formula	symmetry	system	method	remark	result
PtSnS2Se2	C2/m	sheet, 1L nanosheet	rev-vdW-DF2	doubtful: it includes the strain energy of another functional's geometry	formation energy from the elements -0.31 eV per atom
ordered Sn0.5Ge0.5N(010) surface	Ima2	11.7 Å slab	HSE06@PBE	-	ionisation energy 4.80 eV
BiIn(001) surface	P4/nmm	14.6 Å slab	DFT-PBE	-	γ_surf 0.21 J m-2
Zn3HgCdPbSe6	Cm	-	DFT-PBE	doubtful: the cell and its end members may not have kept one structure	ΔH_mix relative to PbCd2Zn3Se6 (Cm) and PbHg2Zn3Se6 (Cm) 3.760 meV atom⁻¹
Ge9Sn	R3m	neutral Ge vacancy (site 5 of 9), 30-atom cell, Sn-rich	DFT-PBE	doubtful: it includes the strain energy of another functional's geometry	defect formation enthalpy ΔHf 1.92 eV
H2NiO2	P-3m1	neutral H vacancy, pure-element reservoirs, 45-atom supercell	r2SCAN+rVV10	-	defect formation enthalpy ΔHf 1.65 eV
Al2GaN3	Cm	Ge incorporated on the Al sublattice (site 2 of 4), 1/8 substitution	DFT-PBEsol	doubtful: it includes the strain energy of another functional's geometry	energy of substitution 4.54 eV
CrOCl	-	neutral Cl vacancy in a sheet, 24-atom simulation cell	DFT-PBEsol	doubtful	ionisation energy 5.50 eV
Al2TeSe	-	Sb substituting for Se in a sheet, 1 in 9	DFT-PBEsol	-	net spin magnetisation per cell 1 μB; largest atomic spin magnetic moment 0.190 μB
Ti2Hf	P-3m1	-	AM05	doubtful: the average over energy may be far from the value at the Fermi level itself, and can even change the other way	average DOS within approximately ±0.4 eV of the Fermi level 1.156 states/eV per atom
MoN	P6_3/mmc	Mn incorporated on the Mo sublattice (site 1 of 2), Mn doping level: 25%	DFT-PBEsol	-	a-axis lattice constant 2.811 Å; cell parameter along the c axis 11.04 Å; average distance from the impurity site to the 6 nearest atoms 2.075 Å; atomic volume change ΔΩ/Ω0 -3.870 %
HfSSe	P3m1	Ta incorporated on the Hf sublattice, 1/9 substitution	PBE+D3(BJ)	-	a-axis lattice constant 3.618 Å; cell parameter along the c axis 5.930 Å; average distance from the impurity site to the 6 nearest atoms 2.542 Å; atomic volume change ΔΩ/Ω0 -2.002 %
HfSiC2	R3m	-	PET-MAD-S 1.6 (machine-learned potential)	-	elastic constant C44 31.75 GPa; νH 0.325; longitudinal sound velocity vl (polycrystalline) 5.747 km/s; polycrystalline transverse sound velocity 2.927 km/s; Debye temperature from elastic constants 414.2 K
1T-HfSe2	P-3m1	sheet, 2 layers	HSE06@PBE	-	ionisation energy 5.88 eV
In4Al3GaN8	Pm	-	r2SCAN+rVV10	-	computed electronic band gap 1.07 eV
ScCu(010) surface	Cmcm	19.8 Å slab	DFT-PBEsol	-	γ_surf 1.30 J m-2
ordered In0.75Ga0.25P	P-43m	neutral In-on-Ga antisite defect, 32-atom simulation cell	DFT-PBEsol	-	average nearest-neighbor outward relaxation at the defect site 0.145 Å; greatest distance moved by any host atom 0.145 Å
Al3P2As	Pmn21	(100) surface, 3.9 Å film	DFT (LDA)	-	γ_surf 0.86 J m-2
ordered W0.5Mo0.5N(11-20) surface	P-6m2	4.3 Å slab	r2SCAN+rVV10	-	computed electronic band gap 0.00 eV
ordered Hf0.5Zr0.5S2	C2/m	sheet, thickness of 2 layers	PBE+rVV10L	-	ionisation energy 6.36 eV
InSbTe3	-	sheet	DFT (LDA)	doubtful	vacuum work function 5.28 eV
ordered GaP0.5As0.25Sb0.25(11-20) surface	R3m	6.1 Å slab	DFT-PBE	-	γ_surf 0.56 J m-2
Li	R-3m	neutral Li interstitial, +2% biaxial strain in the (111) plane, 36-atom supercell	DFT-PBEsol	-	greatest distance moved by any host atom 0.937 Å
Ta2W2Mo	I4mm	under +3% of biaxial strain in the (001) plane	PW91	-	average DOS within approximately ±0.4 eV of the Fermi level 0.581 states/eV per atom